DD-r2SCAN run on quartz (silicon dioxide) (P3221, No. 154), arsenic substituting for oxygen, most stable configuration of each charge state (remark: the spin is unsure; not checked against measurements) finished: lowest diagonal component of the elastic dipole tensor in its principal axes, for charge state +1 and a Fermi level at the valence band edge (positive if it swells the crystal) = -3.2 eV, second-largest principal value of the elastic dipole tensor Pij at q = +1 with the Fermi level at the valence band edge (positive sign for expansion) = 5.5 eV, P_max(q = +1, EF = E_VBM), largest eigenvalue of the elastic dipole tensor (positive = expansion) = 11.9 eV
PBE0-D3(BJ)//ωB97X-D3(BJ) run on gas-phase dissociative ionization e⁻ + ZnMe(CH2Ph) → Zn(CH2Ph) + CH3⁺ + 2 e⁻ (remark: not checked against measurements) finished: 0 K thermochemical threshold energy = 12.93 eV
ωB97X-D3(BJ) run on gaseous Cu(NH2), name: amidocopper finished: zero-point vibrational energy = 0.658 eV
harmonic transition-state theory on rev-vdW-DF2 run on elementary step Ti(HCl)(NH2)Cl3* → Ti(NH2)Cl3* + HCl* on TiN(100) with mixed N/Ti termination (remark: this method missed its lab check on barriers; freeing the products takes more than this barrier; only an estimate, as no saddle converged; a reactant or product has no intact minimum) finished: log10(kf/s⁻¹) at 200 °C = 11.3, log10(kf/s⁻¹) at 300 °C = 11.4, log10(kf/s⁻¹) at 400 °C = 11.5
r2SCAN+rVV10 run on a free-standing (100) film of 6 cation layers cut from antipolar orthorhombic (Pbca) ZrO2, indexed on a 10.1 × 5.3 × 5.1 Å cell, with 2 NH3 taken up on each face per 27 Å² cell (remark: not checked against measurements) finished: surface excess stress parallel to the cell edge of length 5.08 Å (positive values indicate tension) = -1.61 N/m, surface stress f⊥ (perpendicular to the 5.08 Å cell edge, positive for tension) = -0.64 N/m, absolute shear surface stress along the 5.08 Å lattice vector = 0.00 N/m
ωB97M-V//ωB97X-D3(BJ) run on the gas-phase dissociation RuMeF2 → RuF2 + CH3 (remark: not checked against measurements) finished: 0 K bond dissociation energy = 1.98 eV
r2SCAN+rVV10 run on initially clean diamond(100)-(2×1) with symmetric dimers after adsorption of 7.9 F atoms per nm², removal of one surface atom as CF(g), surface area of 1.01 nm² per cell (remark: not checked against measurements; an upper bound; its electronic state is in doubt; r2SCAN+rVV10's magnetism here may be an artefact) finished: lowest removal energy found among the sites, with any ligands supplied by the surface = 8.33 eV
LDA run on anatase-phase SnO2, sp. gr. I41/amd, zero applied stress, in the ideal anatase basis with b ≥ a (remark: the same calculation in PBEsol on the r2SCAN+rVV10 structure missed its lab check) finished: ion-clamped dielectric constant in the a direction = 4.08, ε∞ (E ∥ b) = 4.08, ε^∞_cc = 4.17
LAK on r2SCAN geometries run on a-In–Ga–Zn–O with cation ratio In:Ga:Zn = 3:1:2, O atom (bonded to 2 In and 2 Zn at 1.89 to 2.34 Å), defect-free quenched configuration #7 (remark: such values missed their lab check; a learned potential made the glass) finished: ¹⁷O NMR quadrupolar coupling parameter C_Q = 2.53 MHz
HSE06 on r2SCAN geometries run on amorphous InGaZnO4 (cooled at 3 K/ps), H atom (neighbours In at 1.77 Å (which has 5 O), In at 2.03 Å (5 O); nearest O at 2.36 and 2.52 Å) at an O vacancy holding one H (charge -1; as H on metal; the missing O was bonded to 2 In and 1 Ga; nearest metals Ga at 1.7 Å, In at 1.8 Å, In at 2.2 Å, Ga at 3.3 Å and Zn at 3.5 Å) (remark: such values missed their lab check, which had only other elements; a learned potential made the glass; it may ionize in a larger cell; metals trap two of the electrons, and in HSE06 such forms are almost never as stable as charge +1) finished: C_Q(²H) = 0.058 MHz, ηQ = 0.41
r2SCAN+rVV10 run on m-HfO2 (-111) slab in vacuum (P21/c, 5 cation layers), O → 2 Cl substitution, 1 per 44 Å² on each side (remark: not checked against measurements) finished: eff. coordination no., cation layer 1 from the surface, avg. of both faces = 6.4, eff. coordination no., cation layer 2 from the surface, avg. of both faces = 6.8, eff. coordination no., cation layer 3 from the surface, avg. of both faces = 6.7
optB88-vdW//rev-vdW-DF2 run on the reaction CH3N(CH3)CH2CN(CH3)CH3* → CH3N(CH3)CCH2* + N(CH3)2* on Al/Ni-terminated NiAl(110) (remark: the same calculation in rev-vdW-DF2 missed its lab check) finished: Ea from the adsorbed reactant = 0.56 eV